Simulation summary

| Crystal | Method | Remark | Static relative permittivity ε_r |
|---|---|---|---|
| amorphous Al-Si-B-O (cation ratio Al:Si:B = 50:34:16) | DFT-r2SCAN | a learned potential made the glass | 6.07 |
| amorphous In-Sn-W-O (cation ratio In:Sn:W = 56:29:15) | DFT-r2SCAN | a learned potential made the glass | 15.0 |
| amorphous Hf56La44 oxide | DFT-r2SCAN | a learned potential made the glass | 22.6 |
| amorphous La82Hf18 oxide | DFT-r2SCAN | a learned potential made the glass | 24.8 |
| amorphous Al29B15.6O32.1N23.2 | DFT-r2SCAN | a learned potential made the glass | 7.99 |
| amorphous Al/Zr-doped Ta2O5 (6 cation % Al and 5 cation % Zr) | DFT-r2SCAN | a learned potential made the glass | 18.2 |
| amorphous Hf-Y-Al-O (cation ratio Hf:Y:Al = 73:20:7) | DFT-r2SCAN | a learned potential made the glass | 19.4 |
| amorphous Hf-Al-Ta-O (cation ratio Hf:Al:Ta = 70:23:7) | DFT-r2SCAN | a learned potential made the glass | 16.1 |
| amorphous Sn-In-Si-O (cation ratio Sn:In:Si = 56:27:17) | DFT-r2SCAN | a learned potential made the glass | 13.2 |
| amorphous Ge22S78 | DFT-r2SCAN | a learned potential made the glass | 5.26 |
| amorphous Hf-Y-O (cation ratio Hf:Y = 56:44) | DFT-r2SCAN | a learned potential made the glass | 19.6 |
| amorphous IGZO (Ga:Zn:In = 50:27:23) | DFT-r2SCAN | a learned potential made the glass | 13.9 |
| amorphous Zr-Al-Hf-O (cation ratio Zr:Al:Hf = 57:33:10) | DFT-r2SCAN | a learned potential made the glass | 19.1 |
| amorphous Sn61Ga32Zn7 oxide | DFT-r2SCAN | a learned potential made the glass | 13.9 |
| amorphous La-Sr-Zr-O (cation ratio La:Sr:Zr = 40:36:24) | DFT-r2SCAN | a learned potential made the glass | 20.8 |
| amorphous In-Ga-Si-Sn-O (cation ratio In:Ga:Si:Sn = 38:29:18:15) | DFT-r2SCAN | a learned potential made the glass | 13.2 |
| amorphous Hf65Al22Zr13 oxide | DFT-r2SCAN | a learned potential made the glass | 16.3 |
| amorphous germanium-silicon-tellurium-selenium (21 at.% Ge, 6 at.% Si, 21 at.% Te and 52 at.% Se) | DFT-r2SCAN | a learned potential made the glass | 9.23 |
| amorphous Si69Ca31 oxynitride with 52% N | DFT-r2SCAN | a learned potential made the glass | 9.50 |
| amorphous Zr-Ti-Nb-O (cation ratio Zr:Ti:Nb = 43:38:19) | DFT-r2SCAN | a learned potential made the glass | 25.7 |
| amorphous Sn-Al-O (cation ratio Sn:Al = 71:29) | DFT-r2SCAN | a learned potential made the glass | 13.4 |
| amorphous Hf57Al43 oxynitride with 50% N | DFT-r2SCAN | a learned potential made the glass | 18.1 |
| amorphous Ta53Ti19Ge17Zr11 oxide | DFT-r2SCAN | a learned potential made the glass | 17.3 |
| a-Al$_{0.75}$Sr$_{0.15}$La$_{0.1}$O$_{0.77}$N$_{0.43}$ | DFT-r2SCAN | a learned potential made the glass | 11.1 |
| amorphous Ta-Hf-Lu-Y-O (cation ratio Ta:Hf:Lu:Y = 32:28:28:12) | DFT-r2SCAN | a learned potential made the glass | 17.0 |
| amorphous Hf67Mg33 oxynitride with 13% N | DFT-r2SCAN | a learned potential made the glass | 17.8 |
| amorphous Ge-Nb-O (cation ratio Ge:Nb = 51:49) | DFT-r2SCAN | a learned potential made the glass | 8.96 |
| amorphous Al-Ta-Ti-Si-O (cation ratio Al:Ta:Ti:Si = 52:18:17:13) | DFT-r2SCAN | a learned potential made the glass | 11.3 |
| amorphous Ge28Te60Se12 | DFT-r2SCAN | a learned potential made the glass | 23.9 |
| amorphous Hf16Sc11.7Zr8.7O56.6N7 | DFT-r2SCAN | a learned potential made the glass | 23.7 |
| amorphous Zr57Ti23W20 oxide | DFT-r2SCAN | a learned potential made the glass | 22.0 |
| amorphous silicon-antimony-tellurium (28 at.% Si, 9 at.% Sb and 63 at.% Te) | DFT-r2SCAN | a learned potential made the glass | 14.4 |